{"formula": "Hg3BeSeTe3", "sg": "Pmm2, no. 25", "xc": "r2SCAN+SOC", "E_f [eV atom⁻¹]": -0.3}
{"formula": "SrLi2PtPb", "sg": "I4mm, no. 107", "xc": "DFT (LDA)", "DOS within ~0.2 eV of EF [states/eV per atom]": 0.416}
{"formula": "HfPdAgSi2", "sg": "I-4m2, no. 119", "xc": "DFT-PBEsol", "remark": "without LO-TO splitting", "highest Γ-point phonon frequency [cm⁻¹]": 553}
{"formula": "ZrAuIn", "sg": "P63/mmc", "xc": "DFT (r2SCAN)", "unit cell dimension a [Å]": 4.816, "cell parameter along the c axis [Å]": 6.108, "mass per unit volume [g cm⁻³]": 10.91, "mean nearest-neighbour (NN) spacing [Å]": 2.872}
{"formula": "GaBr2I", "sg": "C2/m, no. 12", "case": "at 1 GPa", "xc": "HSE06+D3", "theoretical direct band gap [eV]": 3.867}
{"formula": "RbNaBr2", "sg": "R-3m, no. 166", "xc": "DFT (LDA)", "volume [Å³/atom]": 30}
{"formula": "LaRu2Sb2", "sg": "I4/mmm, no. 139", "xc": "DFT (r2SCAN)", "remark": "without LO-TO splitting", "highest Γ-point phonon frequency [cm⁻¹]": 248}
{"formula": "WPt2", "sg": "Immm", "case": "-0.75% uniaxial strain along [100]", "xc": "DFT-PBEsol", "theoretical VBM–CBM gap [eV]": 0.0}
{"formula": "HfSn3O8", "sg": "P2, no. 3", "xc": "MACE-MPA-0 (machine-learned potential)", "volume [Å³/atom]": 12}
{"formula": "CeFeGe3", "sg": "I4mm, no. 107", "case": "at 2.5 GPa", "xc": "DFT (LDA)", "remark": "doubtful: the average over energy may be far from the value at the Fermi level itself, and can even change the other way", "DOS within ~0.2 eV of EF [states/eV per atom]": 1.002}
{"formula": "NbCu4", "sg": "I4/m", "xc": "DFT-PBEsol", "remark": "without LO-TO splitting", "highest Γ-point phonon frequency [cm⁻¹]": 250}
{"formula": "BaSrTe2", "sg": "R-3m, no. 166", "case": "-1.5% uniaxial strain along [11-20]", "xc": "DFT-PBEsol", "remark": "without LO-TO splitting", "highest Γ-point phonon frequency [cm⁻¹]": 135}
{"formula": "aluminium sulfide", "sg": "R-3, no. 148", "xc": "PET-MAD-S 1.6+D3(BJ) (machine-learned potential)", "volume [Å³/atom]": 17}
{"formula": "TiCuSiP", "sg": "P4/nmm, no. 129", "case": "on the lattice of ZrCuSiP", "xc": "DFT-PBEsol", "DOS within ~0.2 eV of EF [states/eV per atom]": 0.275}
{"formula": "Cs3ZnF6", "sg": "P-1, no. 2", "xc": "DFT (r2SCAN)", "volume [Å³/atom]": 21}
{"formula": "aluminium phosphide", "sg": "P42/mnm, no. 136", "case": "+1.5% biaxial strain in the (100) plane, other dimensions held", "xc": "rSCAN", "strain energy [meV/atom]": 5.899, "mean biaxial stress (tension positive) [GPa]": 2.876}
{"formula": "Ag2Ni3In", "sg": "R-3m, no. 166", "xc": "DFT (r2SCAN)", "ρλ along the c-axis [10⁻¹⁶ Ω m²]": 12.94}
{"formula": "MgZn3Hg2S5Se", "sg": "Cm, no. 8", "xc": "DFT (r2SCAN)", "remark": "without LO-TO splitting", "highest Γ-point phonon frequency [cm⁻¹]": 354}
{"formula": "Ti3AlN2 MAX phase", "case": "on the lattice of Ti3GaN2", "xc": "LDA (VWN)", "theoretical VBM–CBM gap [eV]": 0.0}
{"formula": "Rb4ZnP2", "sg": "R-3m, no. 166", "xc": "DFT (r2SCAN)", "lowest zone-centre optic mode frequency (negative when imaginary) [cm⁻¹]": 38.65}
{"formula": "Cu2Ni", "sg": "Cmcm, no. 63", "case": "on the lattice of Cu2Al", "xc": "r2SCAN+SOC", "DOS within ~0.2 eV of EF [states/eV per atom]": 0.543}
{"formula": "AgSnBi", "sg": "F-43m, no. 216", "xc": "PET-OMat-S (machine-learned potential)", "bulk modulus B0 [GPa]": 56}
{"formula": "Na3TlI4", "sg": "Cmmm", "xc": "DFT (LDA)", "Hill shear modulus [GPa]": 9.24, "modulus of elasticity (Hill average) [GPa]": 24.17, "ν_VRH": 0.308, "longitudinal wave velocity of the polycrystalline aggregate [km/s]": 2.603, "transverse elastic wave velocity in the polycrystal [km/s]": 1.371, "θD from the mean sound velocity [K]": 142.3}
{"formula": "Zr4N2TeSe", "sg": "P-6m2, no. 187", "xc": "DFT (r2SCAN)", "DOS within ~0.2 eV of EF [states/eV per atom]": 0.392}